Task: estimate the r2SCAN+rVV10//rev-vdW-DF2 result for *N₂O → *NO + *N on (CH₃)₃CN*-precovered Mo(110), 2.9 (CH₃)₃CN* nm⁻² (supercell area of 1.75 nm²) (remark: the same calculation in rev-vdW-DF2 missed its lab check on clean surfaces' barriers; the clean surface's cell may differ in width; the clean surface's value is doubtful).
Answer: change in apparent activation energy relative to the clean surface, both measured from the gas phase 0.03 eV

Task: estimate the rev-vdW-DF2 result for the reaction CH3OH* → CH3* + OH* on Ru(10-15) precovered with 1.2 dmbd per nm² (1.69 nm² cell, dmbd: 2,3-dimethylbutadiene) (remark: this method missed its lab check on clean surfaces' barriers; the clean surface was searched harder than the layer; the clean surface's cell may differ in width).
Answer: change in apparent activation energy relative to the clean surface, both measured from the gas phase 0.17 eV

Q: What does r2SCAN+rVV10//rev-vdW-DF2 give for OH* → H* + O* on O-precovered Ir(211) (9.1 O atoms/nm²) (supercell area of 1.09 nm²) (remark: the same calculation in rev-vdW-DF2 missed its lab check on clean surfaces' barriers; the layer has a lower arrangement that the search missed; the layer rearranges into a higher form than its reference, and a lower one may exist; the search may have missed a lower arrangement of the layer)?
A: The change in apparent activation energy relative to the clean surface, both measured from the gas phase is 1.17 eV.

Q: What does r2SCAN+rVV10//rev-vdW-DF2 give for the reaction Rh(MeCp)* → Rh(cyclo[C(CH2)CHCHCHCH])* + H* on Rh(211) precovered with 5.6 O per nm² (supercell area of 1.07 nm²) (remark: the same calculation in rev-vdW-DF2 missed its lab check on clean surfaces' barriers; the search may have missed a lower arrangement of the layer; the slab's lower magnetic state isn't used; it binds differently on the clean surface)?
A: The change in apparent activation energy relative to the clean surface, both measured from the gas phase is 0.84 eV.